manganese cobalt silicide (MnCoSi₂) (P4/mmm, No. 123); GGA-PBEsol; density of states within about 0.4 eV of the Fermi level 0.379 states/eV per atom
LaMgNi₂Ga₂ intermetallic (P3̄m1, No. 164), 3 GPa; r2SCAN meta-GGA; lattice constant a 4.163 Å; lattice constant c 6.974 Å; density 6.665 g/cm³; mean distance to the nearest neighbour 2.588 Å; shortest distance from Ga to its first shell of neighbours 2.444 Å; longest distance from Ga to its first shell of neighbours 2.445 Å